Computed values

NbN(100) [Fm-3m] contact to CuScO2(10-10) [P63/mmc]; r2SCAN+rVV10 with HSE06 band edges (remark: this method failed a lab check: a barrier's change between two metals on one substrate); electron barrier 1.58 eV; hole barrier 2.08 eV
interface of AlP with Ga0.3125Al0.6875P, pseudomorphic on AlP(001); HSE06 + SOC; electron barrier from the first layer into the second 0.163 eV; hole barrier from the first layer into the second -0.191 eV; calculated first layer's gap 2.25 eV; calculated second layer's gap 2.22 eV
CdSnP2(100) [I-42d] covered by AcOBr(001) [P4/nmm]; r2SCAN+rVV10; work of separation 0.287 J/m²; shortest distance across 3.21 Å; interface dipole 0.132 eV
GaN covered by La0.5Si0.5O1.27N0.32; dielectric-dependent PBE0 (remark: a learned potential made the glass); calculated insulator gap 5.53 eV